First-principles data

Formula  Functional  Remark  Result
tetragonal YSi2(103) with a hexagonal Mg(0001) overlayer, coincidence cell 4  r2SCAN+rVV10  -  work of interfacial separation 1.38 J/m²; shortest film–substrate distance 2.60 Å; Φ(film) − Φ(substrate) -0.430 eV
P-3m1 La2O3(0001) on Pnma SnS(100)  r2SCAN+rVV10  -  work of interfacial separation 0.431 J/m²; shortest film–substrate distance 2.32 Å; interface dipole potential -0.648 eV
rhombohedral RbTmO2(0001) with a cubic BAs(111)B overlayer  r2SCAN+rVV10  -  work of interfacial separation 0.537 J/m²; shortest film–substrate distance 3.59 Å; interface dipole potential 4.69 eV
cubic InP(110) with a tetragonal Sn(100) overlayer  r2SCAN+rVV10  this method failed a lab check: work of separation  work of interfacial separation 0.785 J/m²
Fm-3m Mg2Sn(110) on Fm-3m KBr(100)  r2SCAN+rVV10  -  work of interfacial separation 0.345 J/m²; shortest film–substrate distance 2.75 Å; interface dipole potential 2.22 eV
β-Ba2TiO4(001) with an orthorhombic BaTiO3(100) overlayer  r2SCAN+rVV10  -  work of interfacial separation 1.24 J/m²; shortest film–substrate distance 1.88 Å; interface dipole potential 2.09 eV
monoclinic TiS3(001) with a tetragonal Ba2OTe(001) overlayer  r2SCAN+rVV10  -  work of interfacial separation 0.410 J/m²; shortest film–substrate distance 3.48 Å; interface dipole potential -0.831 eV
Pm-3m YMg(111) on R-3m B6O(0001)  r2SCAN+rVV10  this method failed a lab check: work of separation  work of interfacial separation 3.97 J/m²
tetragonal HfO2(101) with a fcc Al(111) overlayer, coincidence cell 2  r2SCAN+rVV10  this method failed a lab check: work of separation  work of interfacial separation 0.915 J/m²
monoclinic CoGe(100) with an orthorhombic TiSi(110) overlayer  r2SCAN+rVV10  -  work of interfacial separation 3.53 J/m²; shortest film–substrate distance 2.33 Å; Φ(film) − Φ(substrate) -0.616 eV
α-Pa(110) with a body-centered tetragonal In(101) overlayer  r2SCAN+rVV10  -  work of interfacial separation 2.48 J/m²; shortest film–substrate distance 3.33 Å; Φ(film) − Φ(substrate) 0.235 eV
hexagonal MoSe2(0001) with a hexagonal CdSe(0001)A overlayer  r2SCAN+rVV10  -  work of interfacial separation 0.324 J/m²; shortest film–substrate distance 3.32 Å; interface dipole potential 0.259 eV
P63/mcm Hf5Ge3(10-10) on P4/nmm SnO(001)  r2SCAN+rVV10  this method failed a lab check: work of separation  work of interfacial separation 1.41 J/m²
P63/mmc Ti2AlN(0001) on Fm-3m Cu(100), fit 4  r2SCAN+rVV10  -  work of interfacial separation 4.56 J/m²; shortest film–substrate distance 2.52 Å; Φ(film) − Φ(substrate) 0.290 eV
rhombohedral RbNdSe2(10-14) with a fcc Au(111) overlayer, coincidence cell 2  r2SCAN+rVV10  this method failed a lab check: work of separation  work of interfacial separation 0.830 J/m²
cubic BaSnO3(110) with a tetragonal MgSiAs2(001) overlayer, coincidence cell 4  r2SCAN+rVV10  -  work of interfacial separation 1.67 J/m²; shortest film–substrate distance 1.63 Å; interface dipole potential 0.457 eV